First-principles data

* diaspore (HAlO2) (Pnma), (010) surface, 5.7 Å film: PBE electron affinity χ 2.76 eV
* Sn2Pb3S5 (C2/m), (010)-oriented surface, d_slab = 4.2 Å: HSE06 electron affinity χ 3.03 eV